Formula & Symmetry & System & Method & Calculated minimum direct band gap [eV] & experiment \\
\hline
ordered In0.5Ga0.25Al0.25P & I-4, No. 82 & (100) in-plane biaxial strain of +2%, no out-of-plane cell relaxation & PBE0@PBE & 2.591 & - \\
Ba3HfO9Ti2 & P4mm, No. 99 & uniaxial strain ∥ [001]: -2% & r²SCANh & 3.046 & - \\
BrF5Pb3 & Cmc21, No. 36 & under 4.5 GPa & HSE06@PBE & 4.809 & - \\
Pb3Zr2SnO9 & P4/mmm & at 4 GPa & HSE06@PBE & 3.732 & - \\
CsO2Sb & C2/c, No. 15 & - & r²SCAN+rVV10 & 2.719 & - \\
HAlO2 & Pmn21 & at 10 GPa & GW (G0W0 from PBE) & 9.105 & - \\
antiperovskite Ca3OPb & - & uniaxial strain ∥ [110]: +2% & PBEsol0 & 0.387 & - \\
BeLi2O4Si & Pc, No. 7 & - & PW91 & 6.367 & - \\
GaN2Y & R-3m, No. 166 & in the YInN2 lattice & PBEsol & 0.785 & - \\
cubic O3PbZr & Pm-3m, No. 221 & - & HSE06@PBE & 3.481 & - \\
ordered HfS1.75Se0.25 & R3m, No. 160 & - & optB88-vdW & 0.492 & - \\
tetragonal BaO3Ti & - & - & PBEsol & 2.222 & smallest direct gap = 3.13 eV (tetragonal, single crystal, 298 K, from k^2 extrapolation, optical absorption edge) \\